Calculated properties

formula	space group	case	functional	remark	γ_surf [J/m²]	experimental value
tetragonal Ta2NbRu3	P4/mmm	(110) slab, 4.3 Å thick film	DFT (PBE)	-	2.3	-
trigonal CdZn3S4	P3m1	(11-20) slab, 7.8 Å thick film	DFT (PBE)	-	0.3	-
permingeatite (Cu3SbSe4)	-	(100) slab, 5.6 Å thick film	WC	doubtful: it includes the strain energy of another functional's geometry	0.6	-
cubic MgAgSb	F-43m	(110) slab, 6.9 Å thick film	r2SCAN meta-GGA	doubtful: it includes the strain energy of another functional's geometry	0.7	-
wurtzite InAs	P63mc	(11-20) surface, 4.3 Å film	DFT-LDA	-	0.5	InAs (F-43m): surface energy 0.43 J/m² (single crystal, (110) face, indentation)
orthorhombic CoNiGe2	Pmc2_1	(010) slab, 17.6 Å thick film	DFT (PBEsol)	-	2.1	-
monoclinic CoNiAl2	P2_1	(001) slab, 4.6 Å thick film	DFT (PBEsol)	-	2.1	-
orthorhombic CoNiSi2	Pmn2_1	(010) slab, 5.2 Å thick film	r2SCAN meta-GGA	-	2.8	-
tetragonal K4IrO4	I4/m	(100) slab, 11.7 Å thick film	MACE-MPA-0+D3(BJ) (machine-learned potential)	-	0.7	-
β-tin Si	-	(001) slab, 9.8 Å thick film	SCC-DFTB (tight binding)	-	0.9	Si (Fd-3m): surface energy 1.24 J/m²
Au	Fm-3m	(111) surface, 9.4 Å film	revPBE	-	0.8	Au (Fm-3m): mean surface energy 1.39 J/m² (at the melting point)
orthorhombic HfTiSi4	F222	(110) slab, 8.5 Å thick film	DFT (PBE)	doubtful: it includes the strain energy of another functional's geometry	2.2	-